Simulation summary

tetragonal O25PTa9 (I-4, #82) by r2SCAN meta-GGA -> electron effective mass in the ab plane 1.6 m_0, electron effective mass along c 1.1 m_0
tetragonal In4Zn (I4/m, #87) by r2SCAN meta-GGA -> unscreened plasma frequency 10.16 eV, rms electron group velocity at E_F 15.5 ×10⁵ m/s, ρλ 7.71 ×10⁻¹⁶ Ω m², lowest free-carrier plasma energy 10.05 eV, largest principal value of ω_p 10.21 eV, ρ × λ (best axis) 7.68 ×10⁻¹⁶ Ω m²